First-principles data

r2SCAN meta-GGA gives an O atom (bonded to 2 Ga and 1 Zn; 3.06 Å from the defect) at interstitial H (charge -1; as a hydroxyl; nearest metals Ga at 2.4 Å, Zn at 2.5 Å, Zn at 2.7 Å, Ga at 3.2 Å and Ga at 3.2 Å) in a-GaZnO (Ga:Zn = 2:1) (remark: not checked against measurements; a learned potential made the glass; metals trap two of the electrons; without the cell's charged background, about 0.2 eV higher per unit of positive charge; with the core hole its sign may differ) an initial-state O 1s core-level binding energy shift relative to the O average in the defect-free film of -0.10 eV and an initial-state oxygen 1s core-electron binding energy minus that of the same atom without the defect of -0.21 eV.
r2SCAN meta-GGA gives an O atom (bonded to 4 In; 3.48 Å from the defect) at interstitial H (charge -1; as a hydroxyl; nearest metals Zn at 2.6 Å, In at 2.7 Å, Ga at 3.4 Å, Ga at 3.5 Å and Zn at 3.6 Å) in InGaZnO₄ (amorphous, low density, 5.24 g/cm³) (remark: not checked against measurements; a learned potential made the glass; metals trap two of the electrons, and in HSE06 such forms are almost never as stable as charge +1; includes a lasting rearrangement of the glass; without the cell's charged background, about 0.2 eV higher per unit of positive charge; with the core hole its sign may differ) an initial-state O 1s core-level binding energy shift relative to the O average in the defect-free film of 0.29 eV and an initial-state oxygen 1s core-electron binding energy minus that of the same atom without the defect of -0.03 eV.
r2SCAN meta-GGA gives an O vacancy holding two H (charge 0) in amorphous In-Ga-Zn-O (In:Ga:Zn = 10:1:1) (remark: not checked against measurements; a learned potential made the glass; with the core hole its sign may differ; some sites include a lasting rearrangement of the glass) a mean of 7 per-site averages of the initial-state O 1s XPS binding energy shift for oxygen within 4 Å of the defect, with respect to the same atoms in its absence of -0.04 eV, an initial-state O 1s binding energy shift (averaged over O atoms within 4 Å of the defect, relative to the same atoms in the defect-free structure, minimum of 7 sites) of -0.21 eV, an initial-state O 1s BE shift (avg. over O within 4 Å of the defect vs. same atoms without it, max. of 7 sites) of 0.02 eV and an O 1s initial-state core-level shift, 1σ across 7 sites, per-site mean over O within 4 Å of the defect, relative to the same atoms without the defect of 0.09 eV.
r2SCAN meta-GGA predicts that an O atom (bonded to 2 In and 1 Zn; 3.14 Å from the defect) at an O vacancy (charge +2; the missing O was bonded to 3 In; nearest metals In at 2.4 Å, In at 2.5 Å, Zn at 2.8 Å, In at 3.2 Å and In at 3.4 Å) in a-InZnO (In:Zn = 2:1) (remark: not checked against measurements; a learned potential made the glass; without the cell's charged background, about 0.2 eV higher per unit of positive charge; with the core hole its sign may differ) has an initial-state O 1s core-level binding energy shift relative to the O average in the defect-free film of 0.03 eV and an initial-state oxygen 1s core-electron binding energy minus that of the same atom without the defect of 0.13 eV.
r2SCAN meta-GGA predicts that an O atom (bonded to 2 In, 1 Ga and 1 Zn; 3.38 Å from the defect) at interstitial H (charge +1; as a hydroxyl; nearest metals In at 2.6 Å, Zn at 2.7 Å, In at 2.8 Å, Zn at 2.9 Å and In at 3.0 Å) in amorphous In-Ga-Zn-O (In:Ga:Zn = 1:2:1) (remark: not checked against measurements; a learned potential made the glass; without the cell's charged background, about 0.2 eV higher per unit of positive charge; with the core hole its sign may differ) has an initial-state O 1s core-level binding energy shift relative to the O average in the defect-free film of -0.11 eV and an initial-state oxygen 1s core-electron binding energy minus that of the same atom without the defect of 0.31 eV.
r2SCAN meta-GGA predicts that an O atom (bonded to 4 In; 2.87 Å from the defect) at interstitial H (charge -1; as H on metal; nearest metals In at 1.7 Å, In at 2.1 Å, In at 2.9 Å, Ga at 3.0 Å and In at 3.6 Å) in a-InGaO (In:Ga = 3:1) (remark: not checked against measurements; a learned potential made the glass; usually not the lowest form at this charge; includes a lasting rearrangement of the glass; without the cell's charged background, about 0.2 eV higher per unit of positive charge; with the core hole its sign may differ) has an initial-state O 1s core-level binding energy shift relative to the O average in the defect-free film of -0.37 eV and an initial-state oxygen 1s core-electron binding energy minus that of the same atom without the defect of -0.04 eV.
r2SCAN meta-GGA gives an O atom (bonded to 2 In and 1 Zn; to 3 In and 1 Zn without the defect; 3.35 Å from the defect) at an O vacancy (charge 0; the missing O was bonded to 2 In, 1 Ga and 1 Zn; nearest metals Zn at 1.5 Å, Ga at 1.6 Å, In at 2.7 Å, In at 2.7 Å and Zn at 3.2 Å) in amorphous In-Ga-Zn oxide (In:Ga:Zn = 2:1:2) (remark: not checked against measurements; a learned potential made the glass; with the core hole its sign may differ) an initial-state O 1s core-level binding energy shift relative to the O average in the defect-free film of -0.59 eV and an initial-state oxygen 1s core-electron binding energy minus that of the same atom without the defect of -0.06 eV.
r2SCAN meta-GGA predicts that an O atom (bonded to 2 In and 1 Ga; 3.29 Å from the defect) at an O vacancy holding one H (charge -1; as H on metal; the missing O was bonded to 3 In; nearest metals In at 1.9 Å, In at 2.0 Å, In at 2.4 Å, In at 3.0 Å and Ga at 3.5 Å) in amorphous In-Ga-Zn-O (In:Ga:Zn = 3:2:1) (remark: not checked against measurements; a learned potential made the glass; metals trap two of the electrons, and in HSE06 such forms are almost never as stable as charge +1; without the cell's charged background, about 0.2 eV higher per unit of positive charge; with the core hole its sign may differ) has an initial-state O 1s core-level binding energy shift relative to the O average in the defect-free film of 0.22 eV and an initial-state oxygen 1s core-electron binding energy minus that of the same atom without the defect of 0.14 eV.